DFT (PBEsol) predicts that ScInCrWO8 in P3m1 (remark: doubtful: the cell and its end members may not have kept one structure) has an energy of mixing from ScInW2O8 and ScInCr2O8 in the P-3m1 structure of 7.004 meV/atom.